Simulation summary

rev-vdW-DF2 predicts that Ga2IBr (C2/m, #12) (-2.4% equibiaxial strain in (001), other strain components zero) has an E_strained − E_unstrained of 7.328 meV per atom and a half-trace of the in-plane stress tensor (compression negative) of -1.363 GPa.

PBEsol predicts that SrAu3Ga2 (P6/mmm, #191) has an electronic DOS in a window of about ±0.2 eV centered on the Fermi energy of 0.439 states/eV per atom, a G_VRH of 29.26 GPa, a Young's modulus (Voigt–Reuss–Hill average) of 79.22 GPa, a C11 of 112.8 GPa, a C12 of 63.52 GPa and a C13 of 79.90 GPa.